With r²SCAN+rVV10, we obtain for UTlS$_{3}$ [R$\bar{3}$] a density of 6.12 g/cm^3, a decomposition energy ΔE$_{d}$ (compound minus competing phases) of 41 meV atom⁻¹ and an energy of cohesion of 4.73 eV atom⁻¹.
With r²SCAN, we obtain for OsK$_{3}$N$_{3}$ [Cmcm] a density of 3.82 g/cm^3, a decomposition energy ΔE$_{d}$ (compound minus competing phases) of -160 meV atom⁻¹ and an energy of cohesion of 3.87 eV atom⁻¹.
Calculations on FeNaO$_{3}$ [R$\bar{3}$] with PBEsol yield a density of 3.86 g/cm^3.
Calculations on elpasolite YbNaRb$_{2}$F$_{6}$ with r²SCAN yield a density of 4.73 g/cm^3 and an energy of cohesion of 4.46 eV atom⁻¹.
With r²SCAN, we obtain for Be$_{17}$Mn$_{2}$ [P$\bar{6}$m2] a density of 2.72 g/cm^3, a decomposition energy ΔE$_{d}$ (compound minus competing phases) of 37 meV atom⁻¹, an energy of cohesion of 3.79 eV atom⁻¹ and a density of states at the Fermi energy of 0.22 per eV per atom.
Calculations on Al$_{2}$CoSc [Cmcm] with r²SCAN yield a density of 4.17 g/cm^3, a decomposition energy ΔE$_{d}$ (compound minus competing phases) of 28 meV atom⁻¹, an energy of cohesion of 4.49 eV atom⁻¹ and a density of states at the Fermi energy of 0.68 per eV per atom.
Calculations on γ-germanium(IV) nitride [Fd$\bar{3}$m] with r²SCAN yield a density of 6.56 g/cm^3, a decomposition energy ΔE$_{d}$ (compound minus competing phases) of 108 meV atom⁻¹ and an energy of cohesion of 4.46 eV atom⁻¹. Experimentally, it has a density of 6.57 g/cm³ (γ, spinel).
With r²SCAN, we obtain for Pt$_{2}$EuCa [Cmcm] a density of 10.22 g/cm^3, a decomposition energy ΔE$_{d}$ (compound minus competing phases) of 50 meV atom⁻¹, an energy of cohesion of 4.86 eV atom⁻¹ and a density of states at the Fermi energy of 0.76 per eV per atom.
With PBE, we obtain for TiMn2Pt4Ga [Cmmm] a density of 14.00 g/cm^3, a decomposition energy ΔE$_{d}$ (compound minus competing phases) of 32 meV atom⁻¹, an energy of cohesion of 5.34 eV atom⁻¹ and a density of states at the Fermi energy of 0.52 per eV per atom.
With r²SCAN+rVV10, we obtain for zirconium nitride iodide [P2$_{1}$/c] a density of 5.27 g/cm^3 and an energy of cohesion of 5.74 eV atom⁻¹. In the lab, ZrNI (FeOCl type, Pmmn) shows a density of 5.31 g/cm³ (X-ray density, X-ray powder diffraction).
Calculations on I [I41/amd] with PBE yield a density of 4.74 g/cm^3 and a decomposition energy ΔE$_{d}$ (compound minus competing phases) of 126 meV atom⁻¹. As measured, I2 (orthorhombic, Cmce) has a density of 4.93 g/cm³ (293 K).
With r²SCAN+rVV10, we obtain for tetragonal bismuth chloride oxide a density of 7.75 g/cm^3, a decomposition energy ΔE$_{d}$ (compound minus competing phases) of -122 meV atom⁻¹ and an energy of cohesion of 3.71 eV atom⁻¹. Experimentally, it has a density of 7.72 g/cm³ (288 K).
With PBE, we obtain for MnSi$_{2}$P$_{4}$ [Cm] a density of 3.51 g/cm^3, a decomposition energy ΔE$_{d}$ (compound minus competing phases) of 82 meV atom⁻¹, an energy of cohesion of 4.07 eV atom⁻¹ and a density of states at the Fermi energy of 0.29 per eV per atom.
With r²SCAN+rVV10, we obtain for Lu2CI2 [P3m1] a density of 8.14 g/cm^3, a decomposition energy ΔE$_{d}$ (compound minus competing phases) of 60 meV atom⁻¹ and an energy of cohesion of 5.07 eV atom⁻¹.
With r²SCAN, we obtain for technetium mononitride [R3m] a density of 8.37 g/cm^3, a decomposition energy ΔE$_{d}$ (compound minus competing phases) of 75 meV atom⁻¹, an energy of cohesion of 5.61 eV atom⁻¹ and a density of states at the Fermi energy of 0.52 per eV per atom.
With r²SCAN, we obtain for tetragonal BFO a density of 7.88 g/cm^3, a decomposition energy ΔE$_{d}$ (compound minus competing phases) of 16 meV atom⁻¹ and an energy of cohesion of 4.56 eV atom⁻¹. Measurements on BiFeO3 (R3c) find a density of 8.38 g/cm³ (bulk).
Calculations on vacancy-ordered double perovskite Cs2WBr6 [Fm-3m] with PBE yield a density of 4.55 g/cm^3, a decomposition energy ΔE$_{d}$ (compound minus competing phases) of -28 meV atom⁻¹, an energy of cohesion of 3.13 eV atom⁻¹ and a density of states at the Fermi energy of 0.97 per eV per atom.
Calculations on Rh$_{4}$CaAs$_{3}$ [P4/mmm] with r²SCAN yield a density of 8.32 g/cm^3, an energy of cohesion of 4.80 eV atom⁻¹ and a density of states at the Fermi energy of 0.40 per eV per atom.
Calculations on Ir$_{4}$YLaP$_{4}$ [P4mm] with r²SCAN yield a density of 11.26 g/cm^3, a decomposition energy ΔE$_{d}$ (compound minus competing phases) of 2 meV atom⁻¹, an energy of cohesion of 6.12 eV atom⁻¹ and a density of states at the Fermi energy of 0.35 per eV per atom.
With r²SCAN, we obtain for PdMg$_{2}$Eu [Cmcm] a density of 5.37 g/cm^3, a decomposition energy ΔE$_{d}$ (compound minus competing phases) of -18 meV atom⁻¹, an energy of cohesion of 2.91 eV atom⁻¹ and a density of states at the Fermi energy of 0.63 per eV per atom.
With r²SCAN+rVV10, we obtain for InK$_{3}$Br$_{4}$ [I4/mmm] a density of 3.27 g/cm^3, a decomposition energy ΔE$_{d}$ (compound minus competing phases) of 17 meV atom⁻¹ and an energy of cohesion of 3.07 eV atom⁻¹.
With r²SCAN+D4, we obtain for PHF$_{2}$ [Pnma] a density of 1.85 g/cm^3 and a decomposition energy ΔE$_{d}$ (compound minus competing phases) of 183 meV atom⁻¹.
Calculations on ferric oxyhydroxide [Pm] with r²SCAN+U yield a density of 3.00 g/cm^3 and a decomposition energy ΔE$_{d}$ (compound minus competing phases) of 95 meV atom⁻¹. When FeO(OH) (goethite, Pnma) is measured, the density is 4.37 g/cm³ (mineral specific gravity).
Calculations on lanthanum tantalum oxynitride [Ima2] with r²SCAN+D4 yield a density of 9.12 g/cm^3 and a decomposition energy ΔE$_{d}$ (compound minus competing phases) of 14 meV atom⁻¹.
With r²SCAN, we obtain for PtNa$_{2}$P [P6$_{3}$/mmc] a density of 6.03 g/cm^3, an energy of cohesion of 3.33 eV atom⁻¹ and a density of states at the Fermi energy of 0.35 per eV per atom.
With r²SCAN+U, we obtain for Bi2MnFeO6 [Pc] a density of 8.29 g/cm^3.
With r²SCAN, we obtain for Heusler AlMnAu$_{2}$ a density of 12.26 g/cm^3, a decomposition energy ΔE$_{d}$ (compound minus competing phases) of 11 meV atom⁻¹, an energy of cohesion of 3.79 eV atom⁻¹ and a density of states at the Fermi energy of 0.36 per eV per atom.
Calculations on AlLi$_{3}$SiO$_{5}$ [P2$_{1}$] with r²SCAN+D4 yield a density of 2.65 g/cm^3 and a decomposition energy ΔE$_{d}$ (compound minus competing phases) of 12 meV atom⁻¹.
With r²SCAN, we obtain for Na$_{2}$GeIrO$_{6}$ [R3] a density of 5.70 g/cm^3, a decomposition energy ΔE$_{d}$ (compound minus competing phases) of 8 meV atom⁻¹ and an energy of cohesion of 4.47 eV atom⁻¹.
With r²SCAN0, we obtain for praseodymium metaphosphate [C222$_{1}$] a density of 3.56 g/cm^3 and a decomposition energy ΔE$_{d}$ (compound minus competing phases) of -13 meV atom⁻¹.
With r²SCAN, we obtain for ReCuO$_{4}$Cl [Pmmn] a density of 5.07 g/cm^3, a decomposition energy ΔE$_{d}$ (compound minus competing phases) of 15 meV atom⁻¹ and an energy of cohesion of 4.80 eV atom⁻¹.
With r²SCAN+rVV10, we obtain for LuHBr$_{2}$ [Immm] a density of 5.35 g/cm^3, a decomposition energy ΔE$_{d}$ (compound minus competing phases) of 171 meV atom⁻¹ and an energy of cohesion of 3.97 eV atom⁻¹.